Task: estimate the HSE06 + SOC result for PbS (Pnma).
Answer: thermopower S (undoped, T = 600 K) -59 μV K⁻¹

Task: estimate the r2SCAN with HSE06 band edges result for O-site Cl (Cl_O) in orthorhombic Lu2WO6 (P212121) (4a site, fractional coordinates 0.18, 0.64, 0.82, growth limit where the defect forms most readily) (remark: further charges may be stable).
Answer: defect formation energy with EF halfway between the VBM and CBM 0.18 eV

Task: estimate the r2SCAN result for the Mössbauer signal from 197Au nuclei in tetragonal Pd6AuZn2 (P42/mnm).
Answer: Au Mössbauer ΔEQ -1.05 mm/s, electric field gradient Vzz at Au -9.93 ×10²¹ V/m² and Au quadrupolar asymmetry parameter ηQ 0.11

Q: What does r2SCAN + SOC give for monoclinic Co2Ni2Pt5 (C2/m)?
A: The Co orbital moment for magnetization along [2 0 −3] is 0.068 μ_B, the Ni orbital moment for magnetization along [2 0 −3] is 0.009 μ_B, the orbital moment per Co atom for M ∥ [1 0 0.87] is 0.056 μ_B and the orbital moment per Ni atom for M ∥ [1 0 0.87] is 0.024 μ_B.

Task: estimate the r2SCAN result for the Mössbauer signal from 193Ir nuclei in tetragonal Sc2Mg2Ir4B (I4/mmm).
Answer: Ir Mössbauer ΔEQ 5.13 mm/s, electric field gradient Vzz at Ir 33.2 ×10²¹ V/m² and Ir quadrupolar asymmetry parameter ηQ 0.14

Q: What does r2SCAN + SOC give for Cd5MnCl12 (C2/m)?
A: The μ_orb of Mn (spins ∥ b) is 0.004 μ_B and the mL(Mn) with spins along the a direction is 0.004 μ_B.

Q: What does r2SCAN give for rhombohedral Ca3Si9B36C (R3m)?
A: The electron-polaron mass m_pol is 0.69 m0.

Q: What does r2SCAN + SOC give for rhombohedral Zr2NbMn9 (R-3m)?
A: The mL(Zr) with spins along the a direction is -0.008 μ_B and the orbital moment per Zr atom for M ∥ [0.50 1 −0.02] is -0.009 μ_B.